First-principles data

Ra3Sr3Te2O4 [P-1] / LC-ωPBE / theoretical bandgap: 7.18 eV
famatinite-type Cu3AsSe4, under uniaxial strain of +1.6% in the [001] direction / HSE06 (remark: doubtful) / theoretical bandgap: 0.37 eV; vs experimental value: unstrained Cu3AsSe4 (I-42m): band gap = 0.88 eV (298 K)